Calculated properties

Ti-Fe-Ga compound Ti₃Fe₄Ga (space group No. 123), (001) biaxial strain, ε∥ = +4.5%, ε⊥ = 0 | AM05 (remark: doubtful) | mean density of states in a window of roughly ±0.2 eV centred on EF 0.886 states/eV per atom
Ga₆NP₅ (space group No. 156), +1% equibiaxial strain in (0001) | PBEsol | E_strain 1.934 meV atom⁻¹ | average of the two in-plane principal stresses (tension taken as positive) 1.939 GPa